{"formula": "Cs2AlGaC4O12", "sg": "No. 2", "case": "+1% uniaxial deformation along [100]", "xc": "DFT (PBEsol)", "onset of strong absorption (10 per μm) [eV]": 5.181, "reflectance at 589 nm [%]": 7.646, "refractive index at 589 nm": 1.764, "extinction coefficient at 589 nm": 0.000, "refractive index at 193 nm": 2.133, "extinction coefficient at 193 nm": 0.547}
{"formula": "NiAs-type BaO", "xc": "DFT (PBEsol)", "onset of strong absorption (10 per μm) [eV]": 3.696, "reflectance at 589 nm [%]": 16.11, "refractive index at 589 nm": 2.341, "extinction coefficient at 589 nm": 0.000, "refractive index at 193 nm": 2.445, "experimental value": "BaO (Fm-3m): refractive index = 1.883 (extrapolated to infinite wavelength)"}
{"formula": "Cu2CdSiS4", "sg": "Pmn21", "case": "at 2.5 GPa", "xc": "DFT (PBEsol)", "onset of strong absorption (10 per μm) [eV]": 2.747, "reflectance at 589 nm [%]": 27.43, "refractive index at 589 nm": 3.193, "extinction coefficient at 589 nm": 0.138, "refractive index at 193 nm": 2.316, "extinction coefficient at 193 nm": 1.699}
{"formula": "Ba2Sc2O5", "sg": "No. 12", "xc": "DFT (PBEsol)", "onset of strong absorption (10 per μm) [eV]": 4.325, "reflectance at 589 nm [%]": 13.89, "refractive index at 589 nm": 2.188, "extinction coefficient at 589 nm": 0.000, "refractive index at 193 nm": 2.266, "extinction coefficient at 193 nm": 1.321}